We ran r2SCAN on a Ga atom (bonded to 4 O; 3.88 Å from the defect) at interstitial H (charge -1; as H on metal; nearest metals Zn at 1.7 Å, Zn at 1.9 Å, Zn at 2.3 Å, Zn at 2.8 Å and Zn at 3.0 Å) in a-GaZnO (Ga:Zn = 1:1) (remark: not checked against measurements; a learned potential made the glass; usually not the lowest form at this charge; includes a lasting rearrangement of the glass; without the cell's charged background, about 0.2 eV higher per unit of positive charge; with the core hole its sign may differ) and found that its Ga 1s XPS binding energy shift (initial-state approximation) referenced to the mean of all Ga sites in the defect-free film is -0.23 eV and its Ga 1s binding energy shift in the initial-state approximation, relative to the same atom without the defect is -0.02 eV.
When Zn/Zr co-substituted wurtzite GaN with cation-site fractions of 16.7% Zn and 16.7% Zr (stress-free, Ga₃₂Zn₈Zr₈N₄₈ SQS supercell, one configuration) is calculated with HSE06 (remark: not checked against measurements), the lattice constant a is 3.276 Å and the c lattice parameter is 5.220 Å.
When the reaction Si-C + H2 → Si-H + H-C of one molecule with one Si-C bond in amorphous SiOC (9 at.% C, no H, modeled as Si₄₂C₁₀O₆₄) (cleavage of one 2.05 Å bond chosen for a low-lying transition state, between an attacked Si bonded to 2 O and 2 C and a leaving C bonded to 4 Si at 100°, 101° and 113° to the cleaved bond) is calculated with r2SCAN+rVV10 (remark: this method missed its lab check on reaction energies; the glass is a bond-switching model), the G(products) − G(reactants) at 25 °C with each gas at 1 bar is 0.40 eV, the G(products) − G(reactants) at 400 °C with each gas at 1 bar is 0.92 eV and the G(products) − G(reactants) at 900 °C with each gas at 1 bar is 1.64 eV.
We ran r2SCAN+rVV10 on one lead adatom on unsupported graphene with a 555–777 reconstructed divacancy (where the atom settles on the sheet) and found that its Bader charge of Pb is 0.83 e, its μ_Pb (Hirshfeld) is 0.00 μ_B, its spin moment of the whole cell (N↑ − N↓) is 0 μ_B and its nearest-neighbor Pb–C distance is 2.35 Å.
When Te_S in free-standing monolayer GaS is calculated with r2SCAN+rVV10 (remark: such values missed their lab check), the ε(+1/0) − Ev is -0.33 eV, the donor ionization energy (+1/0) is 3.14 eV, the ε(+1/0) vs. vacuum is -6.82 eV, the ε(0/-2) − Ev is 3.55 eV, the Ec − ε(0/-2) is -0.74 eV and the ε(0/-2) vs. vacuum is -2.94 eV.
When Zn hopping between interstitial positions in 4H-CSi (No. 186) (path: the lowest for long-range travel within one plane, charge +2) is calculated with r2SCAN (remark: not checked against measurements), the activation barrier for hopping is 1.34 eV, the ΔVm (> 0 if the migration barrier rises under compression) is 1.1 Å3, the slope of migration energy vs. tensile biaxial strain in the (001) plane is 93 meV/%, the lower limit over orientations of the slope of hopping barrier versus tensile strain, uniaxial loading along [100] is 20 meV/% and the largest (most positive) strain coefficient of the migration energy among orientations, under uniaxial tension along [100] is 67 meV/%.
We ran ωB97M-V//ωB97X-D3(BJ) on the gas-phase dissociation SnO(OH)2⁺ → SnO(OH)⁺ (rearranged) + OH (remark: not checked against measurements) and found that its E_diss at 0 K is 1.99 eV.
We ran HSE06 on the N–N complex (NO–NO) in monoclinic HfO₂ (charge -1, spin 1/2, on the O site with 4 Hf at a mean 2.20 Å and the O site with 4 Hf at a mean 2.20 Å, about Ci symmetry, nucleus: Hf with 5 O at 2.05 to 2.26 Å and 2 N at 2.11 to 2.25 Å, 2.11 Å from the atom with the most spin, mean of 2 alike) (remark: this charge is never the stable one; the isotropic part lacks core polarization) and found that its principal component of A(¹⁷⁷Hf) with the smallest absolute value is -19.2 MHz, its intermediate-magnitude principal value of the ¹⁷⁷Hf hyperfine tensor is -26.7 MHz and its largest-magnitude principal value of the ¹⁷⁷Hf hyperfine tensor is -27.8 MHz.
When a neutral Co atom interacting with a neutral Te atom in vacuum (lowest-energy electronic solution found, vs. two non-interacting atoms) is calculated with scalar-relativistic MP2 (remark: not checked against measurements; less sure, as one determinant describes the pair poorly), the interatomic potential energy U(r) at r = 2 Å is -1.073 eV and the interatomic potential energy U(r) at r = 2.2 Å is -2.284 eV.
We ran rev-vdW-DF2 on the reaction NiCp2* → Ni(cyclo[CCHCHCHCH])(Cp)* + H* on Si-terminated NiSi2(111) and found that its r(C···H) of the scissile bond in the transition structure is 1.56 Å, its ν‡ (magnitude of the imaginary frequency, fixed slab) is 727 cm⁻¹, its net atomic Bader charges summed over the adsorbate in the transition state is -0.47 e and its zero-point vibrational energy correction to the forward reaction barrier is -0.21 eV.
We ran PBEsol on wurtzite ZnO with 41.7% Ca on the cation sublattice (0 GPa, Zn₂₈Ca₂₀O₄₈ quasirandom supercell, single configuration, one polar domain) (remark: the same calculation in r2SCAN+rVV10 missed its lab check) and found that its effective d33,f of a film clamped by its substrate, along c is 22.91 pm/V.
When the band of the bend of H bonded to two Ge (mixed with the bend of GeH bonded to two Ge; the higher in wavenumber of 2 such; one mode per cell) at the reacting site after the step H* + H* → H2(g) (with both atoms from the first of two neighbouring top atoms that aren't dimerised (GeH-H and GeH-H); each site atom also has an outer H) on H-covered Ge(001)-2×1 (2.6 nm² cell) is calculated with PBEsol (remark: not checked against measurements; the product may have lower forms; rough, from few k-points), the integrated IR absorption intensity per cell, summed over both in-plane polarisations is 0.2 km/mol.
When an O atom (bonded to 3 In and 1 Ga; 3.66 Å from the defect) at an O vacancy holding two H (charge +2; as one H on metal and a hydroxyl; the missing O was bonded to 2 In, 1 Ga and 1 Zn; nearest metals Zn at 1.9 Å, In at 2.2 Å, Ga at 2.4 Å, In at 2.6 Å and Zn at 3.2 Å) in amorphous In-Ga-Zn oxide (In:Ga:Zn = 2:1:2) is calculated with r2SCAN (remark: such values missed their lab check; a learned potential made the glass), the C_Q (e²qQ/h) of ¹⁷O is 2.41 MHz and the asymmetry parameter η of the electric field gradient tensor is 0.34.
When the reaction ZrCl2* + 2 F* → Zr vacancy + ZrF2Cl2(g) at a top Zr atom (originally bonded to 6 F) on (-111) surface of β-ZrF₄ (surface area of 1.80 nm² per cell) is calculated with r2SCAN+rVV10 (remark: not checked against measurements), the etch product desorption energy is 2.37 eV.
We ran optB88-vdW//rev-vdW-DF2 on Ti(N(CH3)2)Cp adsorbed on Si/Ti-terminated C54-TiSi2(131) (axes a < b < c) (remark: the same calculation in rev-vdW-DF2 missed its lab check) and found that its formation energy w.r.t. Ti(s) + CH₄(g) + NH₃(g) + H₂(g) is 3.08 eV.
We ran dielectric-dependent range-separated hybrid r2SCAN on interstitial S inside the layer in free-standing monolayer WS2 (2H) under 4% biaxial tension (remark: the same atoms are lower as another defect; one charge is never the lowest in HSE06 (negative U); such values missed their lab check) and found that its acceptor ionization energy (0/-1) is 2.08 eV, its Ec − ε(0/-1) is -0.17 eV and its ε(0/-1) vs. vacuum is -4.09 eV.
When the gas-phase reaction Mn(MeCp)(CO)3 + H2O → Mn(OH)(CO)3 + MeCpH is calculated with r2SCAN-D4//PBE0-D3(BJ) (remark: not checked against measurements; the saddle lies below the separated products; the barrier from the reactants' complex may be much higher), the one-step activation enthalpy at 298 K relative to the separated reactants is 173.3 kJ mol⁻¹.
When an O atom (bonded to 1 In, 1 Ga and 1 Zn at 1.81 to 2.09 Å) in reduced-density amorphous InGaZnO₄ (ρ = 4.75 g cm⁻³) (defect-free quenched configuration #6) is calculated with r2SCAN (remark: such values missed their lab check; a learned potential made the glass), the C_Q (e²qQ/h) of ¹⁷O is 4.52 MHz and the asymmetry parameter η of the electric field gradient tensor is 0.33.
When fcc Ir (Fm-3m) is calculated with r2SCAN, the a is 3.845 Å. Measurements on Ir (Fm-3m) find a = 3.84 Å (fcc, 298 K).
We ran harmonic transition-state theory on rev-vdW-DF2 on the elementary step HI* + Br* ⟶ HBr* + I* on Br-precovered Mo(110) at 6.2 Br per nm² (in-plane cell area 1.12 nm²) (remark: this method missed its lab check on clean surfaces' barriers; the layer rearranges into a higher form than its reference, and a lower one may exist; the path may rise further; only an estimate, as no saddle converged) and found that its log10 of the site-normalized forward rate constant in s⁻¹ at unit coverages, 200 °C is 1.8, its log10 of the site-normalized forward rate constant in s⁻¹ at unit coverages, 300 °C is 3.6, its log10 of the site-normalized forward rate constant in s⁻¹ at unit coverages, 400 °C is 4.9 and its log10(k_rev/s⁻¹) at 300 °C, per site at unit coverages is 3.7.
We ran TASK on In-site Sn near the a-HfO₂/a-In₂O₃ interface (within non-crystalline In₂O₃, 3.0 Å from interface no. 1) (remark: one site in one model; the glass itself may hold the carrier; includes a wider rearrangement of the stack; the same calculation in HSE06 missed its lab check) and found that its E(+3/+1) − EV, with EV of amorphous In₂O₃ is 0.57 eV.
We ran harmonic transition-state theory on RPBE//rev-vdW-DF2 on CH₃(ads) → CH₂(ads) + H(ads) on TiN(100) with mixed N/Ti termination (remark: a much lower path may exist) and found that its log10 of the rate constant of the forward reaction in s⁻¹ at 200 °C is -12.8, its log10 of the rate constant of the forward reaction in s⁻¹ at 300 °C is -8.5, its log10 of the rate constant of the forward reaction in s⁻¹ at 400 °C is -5.5 and its log10(k_rev/s⁻¹) at 300 °C, per site at unit coverages is 7.5.
When the reaction Si-O + NH3 → Si-NH2 + H-O of one molecule with one Si-O bond in amorphous Si4O5N2 (at one 1.67 Å bond picked for a low transition state and for a low product, with the attacked Si bonded to 3 O and 1 N, and the leaving O to 2 Si at an angle of 91° to the bond) is calculated with r2SCAN on r2SCAN+rVV10 geometries (remark: barely checked against measurements; a learned potential made the glass; probably about 0.2 eV too low, to judge by coupled cluster on molecules; the highest of 2 saddles), the transition-state energy relative to the gas-phase molecule and pristine glass is 0.61 eV.
When an O atom (neighbours Ga at 1.84 Å (which has 4 O), Ga at 2.01 Å (5 O), In at 2.08 Å (6 O); 2.77 Å from the defect) at an O vacancy (charge +2; the missing O was bonded to 2 In and 1 Ga; nearest metals In at 2.1 Å, In at 2.4 Å, Ga at 2.6 Å, Ga at 3.6 Å and In at 3.7 Å) in a-InGaO (In:Ga = 1:1) (smeared by 1 eV, energy axis anchored to the peak position measured for ZnO) is calculated with r2SCAN with a full core hole (remark: such values missed their lab check; a learned potential made the glass; includes a lasting rearrangement of the glass), the X-ray absorption onset E_onset at the O K edge (0.25 Mb criterion) is 531.95 eV, the spectral centroid Ec of the oxygen K-edge absorption in the range 528 to 548 eV is 538.86 eV, the 1st peak energy in O K-XANES (of 4 peaks) is 534.4 eV, the O K-edge XAS peak position (peak 2 of 4) is 538.2 eV, the E_peak (O K-edge absorption, peak 3 of 4) is 544.0 eV and the photon energy of the 4th of 4 absorption maxima at the oxygen K edge is 546.5 eV.